1. FeCo4Ni8 (C2/m), at 8 GPa: r²SCAN magnetization M 1.20 Bohr magnetons per atom
2. ZrCrSb (Pnma, #62), -0.8% uniaxial strain along [010]: TM magnetization M 0.00 Bohr magnetons per atom
3. Mn2SeTe (P3m1), on the lattice of Cd2SeTe: WC magnetization M 2.50 Bohr magnetons per atom
4. Ag4Au5Mn (P2/m, #10): HSE06 (remark: not the ground state) magnetization M 0.46 Bohr magnetons per atom
5. V2S3Se (P3m1, #156), on the lattice of Cr2S3Se: rev-vdW-DF2 magnetization M 0.17 Bohr magnetons per atom
6. molybdenum dioxide (Pa-3, #205): OFR2 magnetization M 0.66 Bohr magnetons per atom
7. Os4FeGa5 (P4/mmm, #123), +1.6% biaxial strain in the (110) plane, other dimensions held: PBEsol magnetization M 0.15 Bohr magnetons per atom
8. Pb2VO4 (I4/mmm, #139): PBEsol+SOC magnetization M 0.14 Bohr magnetons per atom